Simulation summary

Task: estimate the SevenNet-0 (machine-learned potential) result for tetragonal Hf3O8Ti [I-42m, #121] (remark: doubtful: the cell and its end members may not have kept one structure).
Answer: ΔH_mix relative to HfO2 (P42/nmc) and TiO2 (P42/nmc) -32.80 meV per atom